Relaxed structures from a DFT study of the reaction Ir(hfac)(CO)2* → Ir(CO)2* + hfac* on Ir(111) precovered with 5.6 NH per nm²

They can include metastable forms and reference structures, such as a clean host or a free molecule. Learned potentials proposed many of the starting structures, and made any amorphous part.

A slab (H9Ir150N9), relaxed in rev-vdW-DF2 with the first 100 atoms held:
168
Lattice="13.643 0 0 -6.8215 11.8152 0 0 0 30" pbc="T T F"
Ir 1.364 0.788 6
Ir 4.093 0.788 6
Ir 6.821 0.788 6
Ir 9.55 0.788 6
Ir 12.279 0.788 6
Ir 0 3.151 6
Ir 2.729 3.151 6
Ir 5.457 3.151 6
Ir 8.186 3.151 6
Ir 10.914 3.151 6
Ir -1.364 5.514 6
Ir 1.364 5.514 6
Ir 4.093 5.514 6
Ir 6.822 5.514 6
Ir 9.55 5.514 6
Ir -2.729 7.877 6
Ir 0 7.877 6
Ir 2.729 7.877 6
Ir 5.457 7.877 6
Ir 8.186 7.877 6
Ir -4.093 10.24 6
Ir -1.364 10.24 6
Ir 1.364 10.24 6
Ir 4.093 10.24 6
Ir 6.822 10.24 6
Ir 0 0 8.228
Ir 2.729 0 8.228
Ir 5.457 0 8.228
Ir 8.186 0 8.228
Ir 10.914 0 8.228
Ir -1.364 2.363 8.228
Ir 1.364 2.363 8.228
Ir 4.093 2.363 8.228
Ir 6.822 2.363 8.228
Ir 9.55 2.363 8.228
Ir -2.729 4.726 8.228
Ir 0 4.726 8.228
Ir 2.729 4.726 8.228
Ir 5.457 4.726 8.228
Ir 8.186 4.726 8.228
Ir -4.093 7.089 8.228
Ir -1.364 7.089 8.228
Ir 1.364 7.089 8.228
Ir 4.093 7.089 8.228
Ir 6.821 7.089 8.228
Ir -5.457 9.452 8.228
Ir -2.729 9.452 8.228
Ir 0 9.452 8.228
Ir 2.729 9.452 8.228
Ir 5.457 9.452 8.228
Ir 0 1.575 10.456
Ir 2.729 1.575 10.456
Ir 5.457 1.575 10.456
Ir 8.186 1.575 10.456
Ir 10.914 1.575 10.456
Ir -1.364 3.938 10.456
Ir 1.364 3.938 10.456
Ir 4.093 3.938 10.456
Ir 6.822 3.938 10.456
Ir 9.55 3.938 10.456
Ir -2.729 6.301 10.456
Ir 0 6.301 10.456
Ir 2.729 6.301 10.456
Ir 5.457 6.301 10.456
Ir 8.186 6.301 10.456
Ir -4.093 8.665 10.456
Ir -1.364 8.665 10.456
Ir 1.364 8.665 10.456
Ir 4.093 8.665 10.456
Ir 6.821 8.665 10.456
Ir -5.457 11.027 10.456
Ir -2.729 11.027 10.456
Ir 0 11.027 10.456
Ir 2.729 11.027 10.456
Ir 5.457 11.027 10.456
Ir 1.364 0.788 12.684
Ir 4.093 0.788 12.684
Ir 6.821 0.788 12.684
Ir 9.55 0.788 12.684
Ir 12.279 0.788 12.684
Ir 0 3.151 12.684
Ir 2.729 3.151 12.684
Ir 5.457 3.151 12.684
Ir 8.186 3.151 12.684
Ir 10.914 3.151 12.684
Ir -1.364 5.514 12.684
Ir 1.364 5.514 12.684
Ir 4.093 5.514 12.684
Ir 6.822 5.514 12.684
Ir 9.55 5.514 12.684
Ir -2.729 7.877 12.684
Ir 0 7.877 12.684
Ir 2.729 7.877 12.684
Ir 5.457 7.877 12.684
Ir 8.186 7.877 12.684
Ir -4.093 10.24 12.684
Ir -1.364 10.24 12.684
Ir 1.364 10.24 12.684
Ir 4.093 10.24 12.684
Ir 6.822 10.24 12.684
Ir 0.015 0.008 14.931
Ir 2.734 0.008 14.92
Ir 5.445 0.004 14.9
Ir 8.172 0.008 14.894
Ir 10.915 0.004 14.885
Ir -1.354 2.358 14.895
Ir 1.369 2.369 14.927
Ir 4.084 2.355 14.891
Ir 6.792 2.356 14.939
Ir 9.548 2.377 14.899
Ir -2.725 4.734 14.922
Ir 0.003 4.737 14.889
Ir 2.723 4.718 14.927
Ir 5.448 4.722 14.903
Ir 8.181 4.722 14.874
Ir -1.365 7.08 14.88
Ir 1.366 7.083 14.903
Ir 4.091 7.081 14.901
Ir 6.829 7.079 14.915
Ir 9.55 7.076 14.937
Ir -2.72 9.448 14.914
Ir 5.463 9.45 14.889
Ir -5.458 9.461 14.898
Ir -0.008 9.457 14.911
Ir 2.728 9.455 14.87
Ir 10.866 1.541 17.067
Ir 8.22 1.612 17.065
Ir -1.384 3.897 17.104
Ir 4.101 3.933 17.099
Ir 2.79 6.356 17.146
Ir -1.323 8.633 17.085
Ir -4.141 8.681 17.084
Ir 1.418 8.739 17.066
Ir 4.09 8.659 17.059
Ir 6.771 8.684 17.074
Ir 0.079 11 17.143
Ir 2.748 11.025 17.081
Ir 5.403 11.002 17.075
Ir -0.095 1.532 17.248
Ir 2.742 1.612 17.228
Ir 6.841 3.917 17.153
Ir 9.576 3.876 17.155
Ir -2.707 6.309 17.205
Ir 0.002 6.347 17.236
Ir 5.408 6.33 17.153
Ir -2.679 10.978 17.241
Ir 5.525 1.595 17.273
Ir 1.377 3.978 17.26
Ir 8.165 6.364 17.28
Ir -5.513 10.971 17.273
N 1.336 0.779 18.43
N -0.089 3.17 18.433
N 9.576 5.44 18.421
N 6.727 5.492 18.414
N 1.457 5.62 18.443
N -1.232 11.754 18.441
N 4.122 2.46 18.463
N -1.373 7.175 18.476
N -4.085 10.142 18.458
H 9.602 5.429 19.445
H 6.71 5.495 19.438
H 1.307 0.771 19.456
H 4.133 2.486 19.489
H -0.124 3.174 19.457
H 1.457 5.644 19.468
H -1.373 7.191 19.502
H -4.105 10.102 19.482
H -1.19 11.753 19.466
